{"compound": "W3SnS7Se", "space_group": "P3m1", "system": "As substituting for S (site 7 of 7), 1 in 21", "method": "HSE06 hybrid DFT", "density of states within about 0.4 eV of the Fermi level [states/eV per atom]": 0.112}
{"compound": "CaAgBi", "space_group": "Cmc2₁", "system": "Cd-on-Ag substitution, 1/8 substitution", "method": "MS1", "remark": "doubtful: it includes the strain energy of another functional's geometry", "substitution energy [eV]": 0.68}
{"compound": "Hf₅Si₃", "space_group": "P6₃/mcm", "system": "Sc-on-Hf substitution (15-fold site), x_Sc = 3.33%", "method": "DFT (PBEsol)", "density of states within about 0.4 eV of the Fermi level [states/eV per atom]": 0.479}
{"compound": "LaCrAs₂(112̄0) surface", "space_group": "R3̄m", "system": "thickness t = 6.0 Å", "method": "HSE06 hybrid DFT", "calculated band gap [eV]": 0.00}